Computed values

With PBE, we obtain for TiSiC2 in Cm (-1.6% biaxial strain in the (001) plane) a maximum distance from C to its first-shell neighbors of 2.057 Å and an out-of-plane strain normal to (001) of 1.243 %.
Calculations on GaAlN2 in P3m1, #156 (ordered P3m1 structure with 25% unlike-atom pairs) with HSE06@PBE yield a theoretical energy band gap of 4.1 eV.
Calculations on MgCoO2 in Pmc2_1, #26 with PBEsol yield a maximum local spin moment of 2.289 μB.
Calculations on wurtzite BN (-1% (10-10) biaxial strain) with HSE06@PBE yield a theoretical energy band gap of 6.5 eV. Experiment gives unstrained BN (phase not stated) a band gap of 6.4 eV (300 K, indirect).
With PBEsol0, we obtain for Ba2LaTaO6 in C2/m, #12 (+2% (001) biaxial strain) a theoretical Eg (direct) of 5.831 eV.
With rev-vdW-DF2, we obtain for VMoSeTe3 in P3m1, #156 a volumetric mass density of 7.038 g cm⁻³, an average nearest-neighbour interatomic distance of 2.654 Å, a unit cell dimension a of 3.490 Å, a c-axis lattice parameter of 13.62 Å and an average distance from the V site to its 6 nearest neighbors of 2.685 Å.
With r²SCAN, we obtain for In6GaP5As2 in I4mm, #107 a formation energy of -0.1 eV atom⁻¹.
With MACE-MPA-0 (machine-learned potential), we obtain for CdCuO2 in R3m, #160 a polycrystalline shear modulus in the Voigt-Reuss-Hill approximation of 17.94 GPa, a Young's modulus E in the Hill approximation of 50.77 GPa, an elastic stiffness c11 of 131.0 GPa, an elastic stiffness c12 of 85.42 GPa, an elastic stiffness c13 of 73.28 GPa and an elastic stiffness c33 of 175.9 GPa.